Computed values

crystal  system  method  energy change on structural relaxation of the cation after vertical ionization [eV]
gaseous SnHMe3  name: hydridotrimethyltin  ωB97M-V//ωB97X-D3(BJ)  -1.01